DFT results

- Cd$_5$S$_4$Te (space group I-4): DSH theoretical smallest direct gap 2.265 eV [expt.: CdS0.8Te0.2 (alloy, wurtzite, P63mc): optical gap = 2.0 eV (film, direct allowed transition, optical transmission)]
- Mg6TiO8 (space group Fm-3m): SevenNet-0 (machine-learned potential) (remark: without LO-TO splitting) top optical phonon 612 cm⁻¹
- Ge$_2$In$_2$S$_5$ (space group P-3m1): r2SCAN+rVV10 energy of formation -0.5 eV per atom
- L12 trinickel silicide: vdW-DF-cx density of states within about 0.2 eV of the Fermi level 0.547 states/eV per atom, mean Fermi velocity 1.512 10⁵ m/s
- TePBr (space group P3m1): r2SCAN+D4 volume 27 Å³ per atom
- Ni$_2$TiP$_2$ (space group P-3m1): DFT (PBEsol) elastic constant C44 76.98 GPa, Drude plasma energy (mean over directions) 5.187 eV, Drude plasma energy (in the basal plane) 4.981 eV, Drude plasma energy (along c) 5.577 eV, resistivity times mean free path, ρλ (mean over directions) 7.585 10⁻¹⁶ Ω m², resistivity times mean free path, ρλ (in the basal plane) 8.017 10⁻¹⁶ Ω m²
- Sn3Pb5 (space group P-43m): SG4 volume 39 Å³ per atom
- Pb$_2$GeSSe$_2$ (space group I4mm), on the lattice of Pb2SnSSe2: HSE06 hybrid DFT mean distance to the nearest neighbour 2.722 Å, mean distance from the Ge site to its 6 nearest neighbours 3.012 Å